We ran B2GP-PLYP-D3(BJ)//ωB97X-D3(BJ) on gaseous As(SH) (name: (sulfanyl)arsenic) (remark: the singlet is spin-contaminated, so the true gap is probably about twice this) and found that its electronic energy of the singlet relative to the triplet is 0.22 eV.

When an N atom (bonded to 1 H at 1.02 Å, 1 Al at 1.92 Å and 2 Ga at 1.94 to 1.97 Å; 3.5 Å from the defect's centre; 0.8 Å into the Al0.25Ga0.75N from the interface at the N face (000-1) of Al0.25Ga0.75N) at an N vacancy (charge +3; 2.3 Å into the amorphous Si3N4 from the interface at the N face (000-1) of Al0.25Ga0.75N) in a stack of slab of Al₀.₂₅Ga₀.₇₅N with Si₃N₄-covered polar faces is calculated with PBEsol ΔSCF on HSE06 geometries (remark: atoms' shifts narrowly missed their lab check; one small model of the interface; includes a wider rearrangement of the stack), the core-level N 1s binding-energy shift (relative to the same atom without the defect) is 0.73 eV, the initial-state part of the N 1s shift (relative to the same atom without the defect) is 0.70 eV and the final-state (screening) part of the N 1s shift (relative to the same atom without the defect) is 0.03 eV.

We ran ωB97M(2)//PBE0-D3(BJ) on the gas-phase reaction GaF3(PH3) → GaF3 + PH3 (remark: this method missed its lab check) and found that its bond dissociation enthalpy at 298 K is 83.7 kJ/mol.

We ran r2SCAN on P at the coincidence interface of Ru(0001) with β-Si₃N₄(0001) (substituting for Ru 0.9 Å from the interface plane, one solute atom per 1.58 nm², matched at 25:3 surface cells, rotated by 30°, Si3N4 strained by 2.6% and 2.6%) (remark: not checked against measurements; an idealized interface, with no sites tried inside the Si3N4) and found that its segregation energy from a substitutional site in bulk Ru (negative if bound) is -0.74 eV.

When the reaction Sc(PMe3)2* + 3 F* → Sc vacancy + ScF3(PMe3)2(g) at a top Sc atom (originally bonded to 5 F) on ScF3(100) at its fivefold site (1.62 nm² cell) is calculated with HSE06-D3(BJ)//r2SCAN+rVV10 (remark: not checked against measurements; a state may be metastable; includes a rearrangement of the surface; the vacancy's form may be peculiar to r2SCAN+rVV10), the desorption energy of the etch product is 4.35 eV.

We ran PBE0-D3(BJ)//ωB97X-D3(BJ) on the vapor-phase elimination of atomic Br from WBr₅ to give WBr₄ (remark: not checked against measurements) and found that its bond dissociation energy at 0 K is 2.09 eV.

We ran r2SCAN-D4/SMD//B3LYP-D4 on Si–N bond cleavage in Si(CH₃)₂(NH₂)-NHSiH₃ (a cluster model of SiCN) by HF in aqueous solution (3 further explicit waters, etchant at 1 mol/L, associative path) (remark: this method missed its lab check; probably overstates the barrier, as another protonated group would leave first; ωB97M-V's Si-N barriers are far below those from measured etch rates) and found that its Gibbs energy barrier at 25 °C (largest rise from the reactants or any minimum reached first) is 46.1 kJ/mol and its log10 of the Eyring rate per bond in s⁻¹ (25 °C, 1 mol/L of etchant) is 4.7.

When the etch step (*Ge)2(*GeCl)GeCl + Cl(g) → (*Ge)2GeCl2 + *GeCl• (Cl• breaking the Ge-Ge dimer bond) on Ge(100)-(2×1), with one Cl on each dimer atom (1.28 nm² cell) is calculated with r2SCAN+rVV10 (remark: without the halogen atom's spin-orbit coupling), the zero-point correction to the reaction energy (from the separated reactants to the product) is 0.03 eV.

When the elementary step CH₃CH₂C(O)CCHCHCH* + O* → CH₃CH₂C(O)CCHCHC* + OH* on Co(0001) is calculated with RPBE//rev-vdW-DF2, the activation barrier from the separately adsorbed reactants is 1.14 eV.

We ran B2GP-PLYP-D3(BJ)//ωB97X-D3(BJ) on the gas-phase dissociative ionization e⁻ + HtBu-amd → tBu-amd + H⁺ + 2 e⁻ (parent molecule: N,N'-di-tert-butylacetamidine) (remark: this method's mean absolute error is over its lab check's limit) and found that its thermochemical threshold energy at 0 K is 17.79 eV.

We ran r2SCAN on a Ga atom (bonded to 4 O; 2.60 Å from the defect) at an O vacancy (charge +2; the missing O was bonded to 2 In and 1 Ga; nearest metals In at 2.1 Å, In at 2.4 Å, Ga at 2.6 Å, Ga at 3.6 Å and In at 3.7 Å) in indium gallium oxide (amorphous, 1 In per 1 Ga) (remark: such values missed their lab check; a learned potential made the glass; includes a lasting rearrangement of the glass) and found that its quadrupole coupling C_Q of ⁷¹Ga is 21.0 MHz and its field-gradient asymmetry η is 0.80.

When the H-vacancy pair (Hᵢ–V_{In}) in bixbyite indium sesquioxide (charge -2, on the In site with 6 O at 2.13 to 2.23 Å, atom: O with 1 H at 0.99 Å and 3 In at 2.21 to 2.32 Å, 1.0 Å from the defect) is calculated with PBEsol ΔSCF on r2SCAN geometries (remark: such values missed their lab check), the core-level O 1s binding-energy shift (relative to the perfect crystal) is 0.65 eV.

When Hf₃Cu₄Si₂ (space group P6̄2m) (r2SCAN structure) is calculated with r2SCAN+SOC, the ballistic conductance per area (across the (0001) plane) is 0.254 ×10¹⁵ S/m², the ballistic conductance per area (across the (10-10) plane) is 0.261 ×10¹⁵ S/m², the ballistic conductance per area (across the (11-20) plane) is 0.256 ×10¹⁵ S/m² and the ballistic conductance per area (across the (10-11) plane) is 0.271 ×10¹⁵ S/m².

When V (single atom) / free-standing pristine 1L 1H-MoTe₂ is calculated with r2SCAN+rVV10 (remark: this method missed its lab check), the binding energy (at its deepest site, against the free atom, positive if bound) is 4.04 eV, the energy relative to the free atom (at the transition state for passing through) is -0.85 eV, the energy relative to bulk V (at its deepest site) is 0.87 eV and the energy relative to bulk V (at the transition state for passing through) is 4.06 eV.

We ran r2SCAN-D4//PBE0-D3(BJ) on the gas-phase reaction ReF → Re + F (remark: a ground state's spin is unsure) and found that its bond dissociation enthalpy at 298 K is 430.8 kJ/mol.

When a single gas-phase pair of neutral Sr and Ag atoms (lowest electronic state found, classical scattering by the repulsive part of the potential, Ag striking Sr at rest, by laboratory energy) is calculated with scalar-relativistic r2SCAN (remark: not checked against measurements), the nuclear stopping cross section (at 223 eV) is 532 eV Å², the nuclear stopping cross section (at 669 eV) is 1020 eV Å², the nuclear stopping cross section (at 2231 eV) is 1950 eV Å² and the nuclear stopping cross section (at 6693 eV) is 3070 eV Å².